2H-molybdenum disulphide [P63/mmc], point defect O_S, 2H phase, at the experimental lattice parameters, q = 0 by r2SCAN (remark: such values missed their lab check, which had only other elements) → Mo 3d binding-energy shift from the defect-free crystal in the initial-state approximation (average of 3 atoms 2.1 Å from the defect center) 0.25 eV, initial-state S 2p core-level shift ΔE_B with respect to the perfect crystal for the atom at 2.7 Å from the defect centre -0.03 eV, S 2p binding-energy shift from the defect-free crystal in the initial-state approximation (average of 5 atoms 3.1 Å from the defect center) -0.03 eV, initial-state S 2p core-level shift ΔE_B with respect to the perfect crystal for the atom at 3.2 Å from the defect centre -0.03 eV, Mo 3d binding-energy shift from the defect-free crystal in the initial-state approximation (average of 3 atoms 3.8 Å from the defect center) 0.01 eV, S 2p binding-energy shift from the defect-free crystal in the initial-state approximation (average of 2 atoms 4.0 Å from the defect center) -0.02 eV